## Pca2_1 ZrO2 (001) slab in vacuum (6 cation layers), polar c axis, 27 Å² surface cell with 4 H2O adsorbed per face and 1 H⁺ moved from the P+ face to the P− face
LDA on r²SCAN+rVV10 geometries results
remark: not checked against measurements
surface energy γ (mean of both faces, relative to the crystal and free H2O at 0 K): -1.8 J/m^2
ΔE vs. bulk m-phase (P21/c) and free H2O at 0 K: -447.8 meV per cation
energy of the uncleaved crystal above the bulk monoclinic phase (space group P21/c): 40.1 meV per cation